With r2SCAN, we obtain for a (010) slab of La-Pd-Cd compound LaPdCd2 (Cmcm, no. 63) a surface energy of 1.05 J/m^2.

With r2SCAN, we obtain for a (001) slab of Hf2SiAs3 (P-4m2, no. 115) a surface energy of 0.86 J/m^2.

Calculations on a (100) slab of monoclinic Tm2(CN2)3 with r2SCAN+rVV10 yield a surface energy of 0.65 J/m^2.

Calculations on a (112) slab of KLi2BN2 (I4/mmm, no. 139) with r2SCAN yield a surface energy of 0.57 J/m^2.

Calculations on the (211) surface of BeGeAs2 (I-42d) with r2SCAN yield a surface energy of 1.00 J/m^2.

Calculations on a (110) slab of Sc-Ag compound ScAg2 (I4/mmm, no. 139) with r2SCAN+rVV10 yield a surface energy of 1.45 J/m^2.

With r2SCAN+rVV10, we obtain for the (100) surface of Ag2HgSnSeS3 (P1) (remark: perhaps lowered by a distortion) a surface energy of 0.44 J/m^2.

Calculations on a (22-3) slab of Mg8Ga16Si8SbAs31 (Cm, no. 8) with r2SCAN yield a surface energy of 0.71 J/m^2.

Calculations on a (210) slab of HfVP (hafnium vanadium phosphide) (Pnma, no. 62) with r2SCAN yield a surface energy of 2.13 J/m^2.

Calculations on a (021) slab of seligmannite PbCuAsS3 with r2SCAN+rVV10 (remark: may be polar) yield a surface energy of 0.52 J/m^2.

With r2SCAN+rVV10, we obtain for a (001) slab of LaSbTe (P4/nmm, no. 129) a surface energy of 0.48 J/m^2.

With r2SCAN, we obtain for the (20-1) surface of Th2NiRu (P21/m) (no spin) a surface energy of 1.20 J/m^2.